[PBE+D4] aluminum nitride (Fm-3m), ε_biax = -1.6% in the (111) plane: calculated electronic band gap = 4.76 eV [experimental value: unstrained AlN (2H, P63mc): band gap 6.2 eV (300 K)]